Q: What does DFT-PBEsol give for La-Mo co-doped m-ZrO2 (P21/c), 12.5 cat% La and 6.25 cat% Mo (0 GPa, Zr26La4Mo2O64 quasirandom supercell, single configuration) (remark: not checked against measurements; the monoclinic phase is strongly distorted)?
A: The E − E_Pca2_1 is -27.2 meV per formula unit.

Q: What does RPBE//rev-vdW-DF2 give for the reaction Si3H8* → SiH3SiH2* + SiH3* on Si-terminated CoSi2(111) precovered with 2.7 Me-amd per nm² (1.49 nm² cell, Me-amd: N,N'-dimethylacetamidinate) (remark: the layer rearranges into a higher form than its reference, and a lower one may exist; the layer has a lower arrangement that the search missed; the barrier may be too high, as the path starts above the reactants' lowest state)?
A: The reverse E_a relative to isolated adsorbed products is 2.37 eV.

Task: estimate the r2SCAN ΔSCF on r2SCAN+rVV10 geometries result for a C atom (in C5H7O2; bonded to O and 2 C; one of 2 alike) of reacted acetylacetone (enol) (split into C5H7O2 (on Hf) and H (on O)) on hydroxylated monoclinic HfO2(-111), with 2.3 terminal OH and 2.3 bridging OH per nm² (coverage 0.76 per nm²) (remark: not checked against measurements; other products may be lower; less sure, as electrons probably drifted into a level that the hole pulls down).
Answer: core-electron binding-energy shift of C 1s relative to C bonded to O and 2 C in Hacac vapour, C–O 1.25 Å, C–C 1.43 to 1.50 Å -0.62 eV and final-state (screening) part of the C 1s shift (relative to C bonded to O and 2 C in gaseous Hacac, C-O 1.25 Å, C-C 1.43 to 1.50 Å) -1.42 eV

Task: estimate the ωB97M-V//r2SCAN+rVV10 result for the reaction Ga(HCOO)2* + F* → Ga vacancy + GaF(HCOO)2(g) at a top Ga atom (originally bonded to 5 F) on amorphous form of GaF3 (surface unit cell of 1.39 nm²) (remark: not checked against measurements; one site of one small amorphous model).
Answer: energy required for desorption of the etch product 3.14 eV

Task: estimate the DFT-r2SCAN result for Cl substituting for Si at the metastable form of the coincidence interface of Si-terminated NiSi2(111) with N-terminated TiN(111) (one solute per 0.88 nm² of interface, lattice-matched at 7:12 surface cells with a 10.9° twist, mismatch strain of -2.8% and -2.8% taken up by TiN) (remark: this method missed its lab check; an idealized interface, with no sites tried inside the TiN; the clean interface may be only metastable; the conductor would break within itself first; the fracture surfaces are metastable).
Answer: Δ(2γ_int) per solute atom in the Rice-Wang model, solute on the NiSi2 fracture surface (negative = embrittling) -3.17 eV and solute-induced change in the work of separation per unit area, with the solute left on the NiSi2 fracture surface -0.58 J/m2

Task: estimate the RPBE//r2SCAN+rVV10 result for the reaction O(surface) + F2(g) → 2 F(surface) + 1/2 O2(g) on fluorinated β-Ga2O3(010) after reconstruction, featuring terminal and bridging F, where each of 0.7 O per nm² is replaced by 2 F (surface unit cell of 1.37 nm²) (remark: not checked against measurements; a rebuilt layer, which a real surface needn't reach).
Answer: mean reaction energy between zero coverage and this coverage -4.06 eV

Task: estimate the transition-state theory on HSE06-D3(BJ)//r2SCAN+rVV10 result for the reaction Ge2H5* → GeH* + GeH4(g) (elimination from an adsorbed fragment; the group's GeH3 leaves with one of its own H atoms) at the two atoms of one dimer (Ge-Ge2H5 and Ge-H) on otherwise H-covered Si(001)-2×1 (2.36 nm² cell) (remark: not checked against measurements; the products lie above the transition state).
Answer: decadic logarithm of the kinetic constant in 1/s from the starting configuration of the reaction path at 400 °C 1.8, decadic logarithm of the kinetic constant in 1/s from the starting configuration of the reaction path at 600 °C 4.4, decadic logarithm of the kinetic constant in 1/s from the starting configuration of the reaction path at 800 °C 6.0 and decadic logarithm of the kinetic constant in 1/s from the starting configuration of the reaction path at 1000 °C 7.1

Task: estimate the DFT-r2SCAN result for an N vacancy with added F near the Si3N4/Si(001) interface (at a depth of 3.7 Å in amorphous Si3N4 from interface 1) (remark: one site in one model; not checked against measurements).
Answer: binding energy with respect to atomic F (positive = exothermic binding), q = +1 → +1 4.30 eV, binding energy with respect to atomic F (positive = exothermic binding), q = 0 → 0 5.28 eV, energy gained on binding a free fluorine atom when the Fermi level lies at the valence band maximum of silicon 5.13 eV, E_b vs. free F atom (E_F at Si midgap, positive if bound) 5.28 eV and energy gained on binding a free fluorine atom when the Fermi level lies at the conduction band minimum of silicon 5.03 eV